Computed values

| Compound | Space group | Functional | Result |
|---|---|---|---|
| Y2SnBi | Cmcm | r²SCAN+rVV10 | band centre from the Fermi level (filled shells, Bi 6s) -10.87 eV; electrons per atom (filled shells, Bi 6p) 3.8; band centre from the Fermi level (filled shells, Bi 6p) -2.34 eV |
| Sr₂In₂Bi₃ | C2/m | r²SCAN+rVV10 | band centre from the Fermi level (filled shells, Bi 6p) -2.39 eV |
| Bi3MnSe6 | R3 | r²SCAN+rVV10 | band centre from the Fermi level (filled shells, Se 4p) -2.51 eV |
| Hf₄C₂AsP | P-6m2 | r2SCAN | band centre from the Fermi level (filled shells, As 4p) -3.24 eV; electrons per atom (filled shells, P 3p) 3.8; band centre from the Fermi level (filled shells, P 3p) -3.36 eV |